Simulation summary

r2SCAN+rVV10 predicts that S in place of N at the 180° domain wall on (10-10) in wurtzite AlN (the zigzag inversion boundary IDB*, charge +1, one defect per 93 Å² of wall) (remark: not checked against measurements; a deeper place may be missing; uncorrected for its images' field, which can attract the wall) has an energy of attraction between the defect and the domain wall (negative if they repel) of 0.079 eV.
RPBE + harmonic transition-state theory on rescaled rev-vdW-DF2 geometries and vibrations gives inward C diffusion at Rh(110) (1.6 C atoms/nm², from its most stable site on the surface to that up to 2.15 Å deep) a rate constant at 200 °C expressed as log₁₀(k/s⁻¹) of 4.5, a rate constant at 300 °C expressed as log₁₀(k/s⁻¹) of 6.0 and a rate constant at 400 °C expressed as log₁₀(k/s⁻¹) of 7.1.
r2SCAN-D4//PBE0-D3(BJ) predicts that the gas-phase reaction Lu(OtBu)3 → Lu(OtBu)2 + OtBu (remark: not checked against measurements) has a BDE_298 of 430.2 kJ/mol.
r2SCAN+rVV10 predicts that lanthanum- and fluorine-doped tetragonal ZrO2 (space group P42/nmc) with La on 3.12% of the cation sites and F on 1.56% of the anion sites (stress-free, one quasi-random Zr31LaO63F cell) (remark: this method missed its lab check) has an energy relative to the polar orthorhombic Pca2_1 phase of 26.8 meV per formula unit.
r2SCAN on HSE06 geometries gives a Mn substitutional on Hf in m-hafnia (charge +1, spin 2, about C1 symmetry, nucleus: O with 3 Hf at 2.05 to 2.14 Å, 5.19 Å from the atom with the most spin) (remark: the ground state is unsure; in a test radical the isotropic part was over 25% off the all-electron value) a ¹⁷O A_iso of -4.08 MHz and a ¹⁷O anisotropic hfi parameter (A∥ − a)/2 of -4.18 MHz.
HSE06 at r2SCAN's lattice gives a Hf substitutional on Si adjacent to a C substitutional on Si in α-quartz silicon dioxide (charge 0, C1 symmetry, local vibrational mode: the 3rd highest of 5, in a phonon gap) (remark: its lab check passed, but had no case like this; the structure may be metastable in r2SCAN) a vibrational frequency in the harmonic approximation of 1013 1/cm.
B2GP-PLYP-D3(BJ)//ωB97X-D3(BJ) predicts that the gas-phase ion-pair formation e⁻ + Pd(allyl)2 → Pd(allyl)⁺ + allyl⁻ + e⁻ (remark: not checked against measurements) has a thermochemical threshold Eth(0 K) of 8.95 eV.
hybrid DFT (HSE06) predicts that a vacant Al site adjacent to a C substitutional on N in AlN (aluminum nitride) (charge -1, spin 1/2, about Cs symmetry, nucleus: Al with 4 N at 1.80 to 1.91 Å, 3.79 Å from the atom with the most spin, mean of 2 alike) (remark: this charge is never the stable one; the isotropic part lacks core polarization) has an aluminum-27 A-tensor principal value closest to zero of -2.34 MHz, a principal ²⁷Al hyperfine coupling of second-largest magnitude of -3.12 MHz and a ²⁷Al principal hyperfine constant Aii (largest in magnitude) of -3.34 MHz.
DFT (r2SCAN) predicts that Ni substituting for Al at the coincidence interface of NiAl(110) with Ru(0001) (one antisite atom per 0.93 nm², matched at 8:15 surface cells, rotated by 30°, Ru strained by -0.2% and -2.2%) (remark: this method missed its lab check; an idealized interface, with no sites tried inside the Ru; the conductor would break within itself first) has a Rice–Wang cohesion change ΔW_sep per antisite atom on the NiAl fracture surface (negative means embrittling, positive means strengthening) of 0.20 eV and a ΔW_sep/A, antisite atom on the NiAl fracture surface of 0.03 J m⁻².
HSE06-D3(BJ)//r2SCAN+rVV10 gives the etch step ClF3(g) → ClF (near the surface, with no covalent bond to it) + 2 F (together on the site's own Si), with the surface's Si-Si (the named bond) parted (the first reaction of ClF3 near the Si-Si back bond of (*Si)3SiF) on Si(111) with a full layer of F, one on each top Si atom (1.15 nm² cell) (remark: not checked against measurements; its electronic state is in doubt) a reaction energy with the separated reactants as the zero of energy of -3.80 eV.
DFT (r2SCAN) gives ZB Al0.75Sc0.25N containing zirconium dopants on 18.8% of cation sites and compensating cation vacancies at a site fraction of 6.25% (stress-free, one quasi-random Al24Sc12Zr9N48 cell) (remark: not checked against measurements) a unit-cell parameter a of 4.619 Å.
transition-state theory on optB88-vdW//r2SCAN+rVV10 predicts that tetrakis(dimethylamido)hafnium adsorbed on a full inhibitor layer of 1,3-dimethylimidazol-2-ylidene (bound by IMe → C5H7N2* + ½ H2; 3.4 per nm²), less one molecule per cell, on bare Cu(111) (1.48 nm² cell) (remark: not checked against measurements; with estimated vibrations) has an Arrhenius activation energy for molecular desorption (250 °C) of 1.10 eV, a log10(k_des/s⁻¹) for molecular desorption at 150 °C of 6.0, a log10(k_des/s⁻¹) for molecular desorption at 250 °C of 8.5 and a log10(k_des/s⁻¹) for molecular desorption at 350 °C of 10.2.
BEEF-vdW on rescaled rev-vdW-DF2 geometries predicts that tin replacing one host atom in the outermost plane of the tungsten (100) surface (remark: the same calculation in rev-vdW-DF2 missed its lab check on pure metals) has a substitutional energy of Sn at the W site (reference states: crystalline α-Sn and W) of -1.86 eV and a solute segregation energy (zero at the corresponding site 4.6 Å deep, negative where this site is more stable) of -4.10 eV.
LAK on r2SCAN geometries gives an O atom (neighbours Ga at 1.86 Å (which has 4 O), Zn at 1.91 Å (3 O), Ga at 2.05 Å (5 O); 2.7 Å from the defect) at interstitial H (charge 0; as H on metal; nearest metals Zn at 1.6 Å, Ga at 3.5 Å, Ga at 4.1 Å, Ga at 4.2 Å and In at 4.4 Å) in amorphous InGaZnO4 of low density (4.75 g/cm³) (remark: a learned potential made the glass; this form is never the stable one in HSE06) a ¹⁷O a_iso of -55.0 MHz, a ¹⁷O HFC tensor principal value of least magnitude of -29.0 MHz, a principal ¹⁷O hyperfine coupling constant of intermediate magnitude of -30.0 MHz and a ¹⁷O hyperfine tensor eigenvalue of greatest magnitude of -105 MHz.
RPBE predicts that As occupying an interfacial Si site in the coincidence-matched Si-terminated CoSi2(111)/Ru(0001) heterostructure (one solute atom per 0.86 nm², matched at 7:13 surface cells, rotated by 5.2°, Ru strained by 2% and 2%) (remark: not checked against measurements; an idealized interface, with no sites tried inside the Ru) has a minimum segregation energy over all sites, relative to a substitutional site in bulk CoSi2 (negative if bound) of -0.22 eV.
r2SCAN+rVV10 gives the TiN/o-Hf0.5Zr0.5O2/TiN stack in short circuit ((001)-oriented Pca2_1 film, Ti-terminated (111) electrodes) (8 cation planes thick, ordered alloy, rock-salt TiN strained to fit the film, abrupt single-domain model, polarization counted from cubic fluorite, polarized from bottom to top, with one O vacancy between cation planes 1 and 2 from the bottom, on a site that is threefold in the bulk, one per 79 Å², neutral cell, planes counted from the interface that the polarization points away from) (remark: not checked against measurements; the film became distorted at an interface) a plane-resolved DOS at E = EF in cation plane no. 1 of 0.25 per eV per cation, a plane-resolved DOS at E = EF in cation plane no. 2 of 0.030 per eV per cation, a plane-resolved DOS at E = EF in cation plane no. 3 of 0.0038 per eV per cation, a plane-resolved DOS at E = EF in cation plane no. 4 of 0.00047 per eV per cation, a plane-resolved DOS at E = EF in cation plane no. 5 of 0.0012 per eV per cation and a plane-resolved DOS at E = EF in cation plane no. 6 of 0.015 per eV per cation.